Within DFT (LDA), V_B⁰ in CsB₃H₃ (space group Fm3̄m, no. 225) (cell size N_atoms = 28) is found to have a total spin magnetic moment of the cell of 1 μ_B and a highest spin magnetic moment among all atomic sites of 0.161 μ_B.

A vanadium dopant on an In site in thortveitite-type In₂Si₂O₇ (1/6 substitution) was studied in DFT-PBEsol, where its total spin magnetic moment of the cell equals 2 μ_B and its highest spin magnetic moment among all atomic sites equals 1.602 μ_B.

Re_Mg in Mg₂PN₃ (space group Cmc2₁, no. 36) (1/16 substitution) was studied in r2SCAN+D3(BJ)-ATM, where its total spin magnetic moment of the cell equals 3 μ_B.

Within BEEF-vdW, V_Mn⁰ (next to 2 Fe and 10 Mn) in Mn₇Fe (space group Fm3̄m, no. 225) (cell size N_atoms = 32) (remark: doubtful) is found to have a total spin magnetic moment of the cell of 1.182 μ_B.

Within DFT (LDA), N_O (site 1 of 3) in Rb₂NaMnO₄ (space group P2₁/m, no. 11) (1/16 substitution) is found to have a total spin magnetic moment of the cell of 7 μ_B and a highest spin magnetic moment among all atomic sites of 1.660 μ_B.

S substituting for O (2-fold site) in K2H6CoP2O8 (space group C2/m) (1 in 16) was studied in GAM, where its total spin magnetic moment of the cell equals 6 μ_B and its highest spin magnetic moment among all atomic sites equals 2.660 μ_B.

V_Mg⁰ (site 3 of 3) in Mg₃Cd₂Zn₃O₈ (space group Pm, no. 6) (cell size N_atoms = 32) was studied in DFT (r2SCAN), where its total spin magnetic moment of the cell equals 2 μ_B and its highest spin magnetic moment among all atomic sites equals 0.531 μ_B.

Sn_Ir in Sr₄IrO₆ (space group R3̄c, no. 167) (1/4 substitution) was studied in DFT (LDA), where its total spin magnetic moment of the cell equals 3 μ_B and its highest spin magnetic moment among all atomic sites equals 0.607 μ_B.

Te_Cd⁰ (site 2 of 2) in BeCd₂Zn₅Te₈ (space group R3m, no. 160) (cell size N_atoms = 48) was studied in DFT (r2SCAN), where its total spin magnetic moment of the cell equals 2 μ_B and its highest spin magnetic moment among all atomic sites equals 0.681 μ_B.

V_As⁰ (site 2 of 4) in B₅SbAs₄ (space group R3m, no. 160) (cell size N_atoms = 30) was studied in DFT (LDA) (remark: doubtful), where its total spin magnetic moment of the cell equals 0.128 μ_B and its highest spin magnetic moment among all atomic sites equals 0.021 μ_B.

Within DFT (LDA), V_F⁰ in Cs₂NaAlF₆ (space group Fm3̄m, no. 225) (cell size N_atoms = 40) is found to have a total spin magnetic moment of the cell of 1 μ_B and a highest spin magnetic moment among all atomic sites of 0.365 μ_B.

Within DFT (LDA), Pb substituting for As in CsKAs2P (space group Fmmm) (1 in 12) (remark: doubtful) is found to have a total spin magnetic moment of the cell of 0.199 μ_B and a highest spin magnetic moment among all atomic sites of 0.057 μ_B.

W_Lu in zircon LuVO₄ (25% W doping) was studied in DFT-PBEsol, where its total spin magnetic moment of the cell equals 1 μ_B and its highest spin magnetic moment among all atomic sites equals 0.793 μ_B.

Within DFT-PBEsol, Sn_Bi in Ca₂AlBiO₆ (space group P2₁/c, no. 14) (1/4 substitution) is found to have a total spin magnetic moment of the cell of 0.936 μ_B and a highest spin magnetic moment among all atomic sites of 0.107 μ_B.

Within hybrid DFT (HSE06), V_O⁰ (5-fold site) in Ba₃LaFe₂O₉ (space group P3̄m1, no. 164) (cell size N_atoms = 30) is found to have a total spin magnetic moment of the cell of 14 μ_B and a highest spin magnetic moment among all atomic sites of 3.635 μ_B.

Within N12, a neutral Ru vacancy in Rb3NaRu2O8 (space group P-3m1) (42-atom cell) (remark: doubtful) is found to have a total spin magnetic moment of the cell of 7.999 μ_B and a highest spin magnetic moment among all atomic sites of 1.432 μ_B.

Sb_Te (site 3 of 4) in ordered ZnSe₀.₅Te₀.₅ (space group P3m1, no. 156) (1/12 substitution) was studied in BEEF-vdW (remark: doubtful: the moment doesn't fit the electron count, so bands are partly filled on this k-mesh), where its total spin magnetic moment of the cell equals 0.542 μ_B and its highest spin magnetic moment among all atomic sites equals 0.074 μ_B.

Within DFT (LDA), Geᵢ⁰ in ordered Sn₀.₇₅Ge₀.₂₅O₂ (space group Cm, no. 8) (cell size N_atoms = 36) (remark: doubtful: a label or description may not fit the structure that was computed) is found to have a total spin magnetic moment of the cell of 0.000 μ_B and a highest spin magnetic moment among all atomic sites of 0.000 μ_B.

Cu_Si (site 2 of 2) in kyanite (Al₂SiO₅) (space group P1̄, no. 2) (1/8 substitution) was studied in r2SCAN+D4 (remark: doubtful: the cell isn't fully relaxed), where its total spin magnetic moment of the cell equals 3 μ_B and its highest spin magnetic moment among all atomic sites equals 1.097 μ_B.

Within r2SCAN+rVV10, Zn substituting for Li in K2LiSb (space group Cmcm) (1 in 8) (remark: doubtful) is found to have a total spin magnetic moment of the cell of 0.500 μ_B and a highest spin magnetic moment among all atomic sites of 0.048 μ_B.

Within r2SCAN+D3(BJ), Cl_O in Ba₂LaRuO₆ (space group R3̄, no. 148) (1/18 substitution) (remark: not the ground state) is found to have a total spin magnetic moment of the cell of 8 μ_B and a highest spin magnetic moment among all atomic sites of 1.748 μ_B.

Within r2SCAN+rVV10, Y_W in 2H-WTe₂ (1/8 substitution) (remark: doubtful) is found to have a total spin magnetic moment of the cell of 0.338 μ_B and a highest spin magnetic moment among all atomic sites of 0.085 μ_B.

Within SCAN+rVV10, Ge_N in PNF₂ (space group Cmc2₁, no. 36) (1/8 substitution) is found to have a total spin magnetic moment of the cell of 1 μ_B and a highest spin magnetic moment among all atomic sites of 0.334 μ_B.

Co_Cu (site 2 of 2) in Cu₂NiSnO₄ (space group P2/m, no. 10) (6.25% Co doping) was studied in DFT-PBEsol, where its total spin magnetic moment of the cell equals 18 μ_B and its highest spin magnetic moment among all atomic sites equals 1.823 μ_B.